DFT results

formula  space group  case  functional  remark  result
tetragonal SrPd$_2$GaSi  P4/nmm  V$_\text{Pd}^{0}$ (4-fold site), 40-atom host supercell  MS0  -  DOS near E$_F$ (about ±0.4 eV) 0.529 states/eV per atom
orthorhombic WV$_2$IrO$_8$  Imm2  (010)-oriented surface, 9.9 Å thin film  MACE-MPA-0 (machine-learned potential)  -  surface energy σ 0.83 J/m^2
Ba2TiNbO6  Fm-3m  Cd substituting for Ti, 1 in 4  DFT (PBEsol)  -  DOS near E$_F$ (about ±0.4 eV) 0.115 states/eV per atom
Ga7As5Sb2  Cm  neutral As-on-Ga antisite (site 2 of 7), 42-atom cell, from the pure elements  optB88-vdW  doubtful: it includes the strain energy of another functional's geometry  defect formation energy 1.99 eV
tetragonal TaRh$_2$Ni  I4/mmm  V$_\text{Ni}^{0}$, 32-atom host supercell  r2SCAN meta-GGA  -  DOS near E$_F$ (about ±0.4 eV) 0.946 states/eV per atom
orthorhombic Sc$_2$Ga$_3$AlN$_6$  Cmmm  -  TM  doubtful: it includes the strain energy of another functional's geometry  ΔE$_f$ -0.87 eV/atom
cubic Ta$_2$VFe  Fm$\bar{3}$m  (110)-oriented surface, 6.5 Å thin film  MS0  -  workfunction 4.63 eV
CoPdP  P4/nmm  (100) surface, 8.9 Å film  HSE06 hybrid DFT  -  DOS near E$_F$ (about ±0.2 eV) 0.250 states/eV per atom
tetragonal Ta$_3$Nb$_4$Rh  P4/mmm  (110)-oriented surface, 4.6 Å thin film  HSE06 hybrid DFT  doubtful  DOS near E$_F$ (about ±0.2 eV) 1.004 states/eV per atom
rhombohedral PdZnF$_6$  R$\bar{3}$  (11$\bar{2}$0)-oriented surface, 7.5 Å thin film  HISS  -  computed electronic band gap 3.35 eV
monoclinic Ga$_2$Al$_3$BAs$_6$  Pm  -  HSE06 hybrid DFT  -  computed largest eigenvalue gap in the neighborhood of the Fermi level 1.314 eV; computed gap between the highest occupied and lowest unoccupied levels 1.314 eV
hexagonal CaAlAsO  P6$_3$mc  -  r2SCAN+D3(BJ)  doubtful  conduction-band effective mass 0.32 mₑ
orthorhombic ordered In$_{0.75}$Al$_{0.25}$As  Amm2  V$_\text{As}^{0}$ (next to 2 Al and 2 In), pure-element reservoirs, 32-atom supercell  HSE06 hybrid DFT  doubtful: it includes the strain energy of another functional's geometry  defect formation energy 3.63 eV
rhombohedral Sc$_2$Ir$_3$Sn$_2$  R3m  Sn$_\text{Ir}^{0}$ (site 2 of 3), 28-atom host supercell  DFT (PBEsol)  -  DOS near E$_F$ (about ±0.4 eV) 0.299 states/eV per atom
Au3Ag  Cmmm  neutral Au vacancy (next to 4 Ag and 8 Au), 32-atom cell  HSE06 hybrid DFT  -  DOS near E$_F$ (about ±0.4 eV) 0.230 states/eV per atom
Heusler NbCo$_2$Al  Fm$\bar{3}$m  V$_\text{Nb}^{0}$, 32-atom host supercell  r2SCAN meta-GGA  doubtful  degree of spin polarisation around E$_F$ 39.73 %
HfTiNi2  P21/m  (100) surface, 14.2 Å film  r2SCAN meta-GGA  -  workfunction 4.02 eV
tetragonal Nb$_2$CoIrPb$_2$  P$\bar{4}$m2  -  DFT (PBEsol)  -  volume 19.2 Å³ per atom
tetragonal LaIr$_2$B$_2$C  I4/mmm  (100)-oriented surface, 5.8 Å thin film  v2-sregTM  -  computed electronic band gap 0.00 eV
rhombohedral Te$_2$As$_2$Se  R$\bar{3}$m  -  HSE06+D3  -  computed E$_g$^dir 0.855 eV
trigonal InAlB$_4$N$_6$  P3m1  -  r2SCAN meta-GGA  -  lattice parameter a 2.803 angstrom; unit cell dimension c 14.20 angstrom
filled β-Mn-type Mo$_3$Pd$_2$N  -  (001)-oriented surface, 8.5 Å thin film  DFT (PBEsol)  -  DOS near E$_F$ (about ±0.2 eV) 0.809 states/eV per atom
trigonal BaVAsO$_6$  P312  (11$\bar{2}$0)-oriented surface, 10.0 Å thin film  SCAN  doubtful: it includes the strain energy of another functional's geometry  surface energy σ 0.44 J/m^2
triclinic Mg$_2$Pb$_5$Se$_7$  P$\bar{1}$  Au$_\text{Mg}$, site fraction 1/4  DFT (PBEsol)  -  ΔE$_{sub}$ 3.01 eV